We ran r2SCAN+rVV10 on C26H24Cd2N6O14 (P-1, No. 2) and found that its number of electrons in occupied 2p states per C atom is 2.6, its occupied C 2p band centre relative to the VBM is -4.97 eV, its number of electrons in occupied 2p states per O atom is 4.7 and its occupied O 2p band centre relative to the VBM is -3.39 eV.
We ran r²SCAN on Zr3Pt2AuAl3 (P-62m, No. 189) and found that its electronic density of states at the Fermi level N(EF) is 0.45 per eV per atom.
When TaRu5Si4 (P4/mmm, No. 123) is calculated with r²SCAN, the heat of formation is -0.62 eV atom⁻¹.
When Cs6Br2Cl3F (C2/m) is calculated with r2SCAN+rVV10, the minimum cesium–fluorine bond distance d_min is 3.12 Å, the minimum cesium–chlorine bond distance d_min is 3.38 Å and the minimum cesium–bromine bond distance d_min is 3.48 Å.
We ran r²SCAN on SrLa2Ga6 (P6/mmm, No. 191) and found that its absorption cross section per unit volume of a small sphere in water from 400 to 700 nm is 14 μm²/μm³ and its absorption cross section per unit volume of a small sphere in water from 700 to 1350 nm is 6.9 μm²/μm³.
When CaMg2Pd2Sn2 (R-3m) is calculated with r²SCAN, the ε2 at 0.5 eV excluding the intraband (Drude) term is 79, the ε2 at 0.75 eV excluding the intraband (Drude) term is 46, the ε2 at 1 eV excluding the intraband (Drude) term is 28, the ε2 at 1.25 eV excluding the intraband (Drude) term is 16, the ε2 at 1.5 eV excluding the intraband (Drude) term is 9.2 and the ε2 at 2 eV excluding the intraband (Drude) term is 4.8.
We ran r²SCAN on LiY2OsO6 (P21/c) and found that its electron band mass is 4.50 m_e.
When K3Pm2YSe6 (C2/m, No. 12) is calculated with r2SCAN+rVV10, the electron effective mass along the a axis is 0.47 m_e, the electron effective mass along [010] is 0.47 m_e and the electron effective mass perpendicular to the ab plane is 0.73 m_e.
When EuIBr (Pnma, No. 62) is calculated with HSE06, the calculated E_gap is 3.10 eV.
When Cd3AsBrCl2 (Pm, No. 6) is calculated with r2SCAN + SOC, the energy separation of the spin-split valence bands is 0.00 meV, the valence-band spin-splitting constant is 0.08 eV Å, the conduction-electron spin splitting is 0.00 meV and the coefficient α of the linear-in-k spin splitting in the conduction band is 0.09 eV Å.
When LaY2Au3 (P4/mmm) is calculated with r²SCAN, the ε2 at 3 eV excluding the intraband (Drude) term is 5.0 and the ε2 at 5 eV excluding the intraband (Drude) term is 8.0.
When CaSc2Se4 (Fd-3m, No. 227) is calculated with HSE06, the calculated smallest valence-to-conduction band separation at the same k-point is 2.61 eV, the calculated E_gap with SO coupling is 2.47 eV and the calculated direct band gap with SOC is 2.47 eV.
We ran r²SCAN on Sr2CaAl (P4/mmm, No. 123) and found that its heat of formation is -0.07 eV atom⁻¹.
When Rb3NbS4 (Pnma, No. 62) is calculated with r2SCAN+rVV10, the Vzz(Nb) is -1.47 ×10²¹ V/m², the EFG asymmetry parameter η at the Nb site is 0.66, the Nb quadrupolar coupling magnitude is 11.4 MHz and the highest Nb NQR frequency is 1.83 MHz.
When the 119Sn nuclear gamma resonance (NGR) spectrum of Sc2Ga2Sn (P4/mbm, No. 127) is calculated with r²SCAN, the δ(Sn) relative to CaSnO3 or SnO2 is 1.68 mm/s, the Sn quadrupole splitting is 0.77 mm/s, the Vzz(Sn) is -9.26 ×10²¹ V/m² and the EFG asymmetry parameter η at the Sn site is 0.00.
We ran r²SCAN on Zr6CuAl2 (P-62m) and found that its Al quadrupolar coupling magnitude is 11.3 MHz and its highest Al NQR frequency is 3.38 MHz.
When Mg3CuSi2 (Pnma, No. 62) is calculated with r²SCAN, the unscreened plasma frequency is 3.51 eV, the √⟨v_F²⟩ is 4.95 ×10⁵ m/s, the product of electrical resistivity ρ and carrier mean free path λ is 20.8 ×10⁻¹⁶ Ω m², the smallest intraband plasma frequency is 2.87 eV, the largest intraband plasma frequency is 4.36 eV and the ρ × λ (best axis) is 15.1 ×10⁻¹⁶ Ω m².
We ran r²SCAN on K2Y4Cu4Se9 (C2/m, No. 12) and found that its Vzz(K) is -0.83 ×10²¹ V/m², its EFG asymmetry parameter η at the K site is 0.01, its K quadrupolar coupling magnitude is 1.21 MHz and its highest K NQR frequency is 0.605 MHz.
We ran r²SCAN on Y4RhPd3 (Pmm2, No. 25) (remark: metallic, and in good metals electrons carry most of the heat) and found that its Pugh's ratio B/G is 3.30, its longitudinal wave velocity is 4.17 km s⁻¹, its transverse sound velocity is 1.94 km s⁻¹, its average elastic wave velocity vm is 2.18 km s⁻¹, its Debye characteristic temperature is 232 K and its minimum lattice thermal conductivity is 0.57 W/(m K).
When C26H38N4NiO4 (P-1, No. 2) is calculated with r2SCAN+rVV10 shifted to the HSE06 gap, the n(589 nm) at 34° from the b axis is 1.59, the refractive index for 589 nm light polarised at an angle of 35° to the a-axis is 1.88 and the refractive index n for 589 nm light polarised at 17° to the c axis is 1.97.
We ran r2SCAN+rVV10 on CsAsP2Se7 (C2, No. 5) and found that its energy above the convex hull is 4 meV atom⁻¹, its crystal binding energy relative to isolated atoms is 3.07 eV atom⁻¹ and its ρ is 4.26 g/cm^3.
We ran r²SCAN on ScW2 (P6_3/mmc, No. 194) and found that its bulk modulus B0 is 187 GPa.
We ran r²SCAN on Fe2CoPdN (P4/mmm) and found that its resistivity × MFP, worst axis is 16.2 ×10⁻¹⁶ Ω m² and its spin polarization of the current is -29 %.
We ran r2SCAN+rVV10 on FrOsCl6 (C2/c, No. 15) and found that its density of states effective mass for electrons is 6.9 m_e, its Nc at 300 K is 4.5e+20 cm^-3, its energy separation to the next conduction band of the same spin is 0.00 eV, its hole effective mass is 6.0 m_e, its m*_DOS,h is 5.2 m_e and its VB effective density of states at 300 K is 2.9e+20 cm^-3.